According to transition-state theory on optB88-vdW//r²SCAN+rVV10 (no better than guessing on published processes), the initial uptake of Mo(CO)6 after the inhibitor benzotriazole (100 Pa; a full layer wherever it stays) on bare Mo(110) as against amorphous SiO2 with 4.1 × 10¹⁴ OH/cm² (precursor gas at 10 Pa) (remark: r2SCAN+rVV10 missed its lab check on sticking probabilities; first steps on ideal surfaces, not a film's selectivity; one patch of a glass that a learned potential made; the limits are for a further step that takes 1 s or no time; the slab has a lower form; this approach missed its lab check on selectivity; uptake on Mo(110) is rough; uptake on SiO2 may be too low) has a lower limit of the common logarithm of the Mo(110)-to-SiO2 uptake-rate ratio at 250 °C of 7.1, a lower limit of the common logarithm of the Mo(110)-to-SiO2 uptake-rate ratio at 350 °C of 3.6, an orders of magnitude by which uptake on Mo(110) is faster than on SiO2 at 250 °C, upper limit of 10.0 and an orders of magnitude by which uptake on Mo(110) is faster than on SiO2 at 350 °C, upper limit of 8.9.